DFT results

Q: What does GGA-PBE give for CsKTeCl$_6$ (F$\bar{4}$3m) ((111) biaxial strain, ε = +3%) (remark: doubtful)?
A: The mean electron effective mass is 0.72 electron masses.

Task: estimate the rev-vdW-DF2 result for PdSeS (Pca2$_1$) ((010) biaxial strain, ε = +3%).
Answer: mean in-plane stress, positive in tension 2.210 GPa